r2SCAN+rVV10 predicts that a surface Mo atom (bonded to 2 O and 10 Mo, and to N of the adsorbate; 1.0 Å below the adsorbate-free surface's top heavy atom) beside intact adsorbed HfCp(NMe2)3 on (110) surface of molybdenum with a 2×1 superstructure of oxygen in threefold hollows at half-monolayer coverage (θ = 0.89 nm⁻²) (remark: at best metastable, as a reacted form is lower) has a shortest Mo–O bond length of 2.07 Å, a maximum bond distance r_max(Mo–O) of 2.12 Å, a minimum bond distance r_min(Mo–Mo) of 2.52 Å, a max. Mo-Mo bond distance of 3.23 Å and a Mo–N bond length to the adsorbate of 2.45 Å.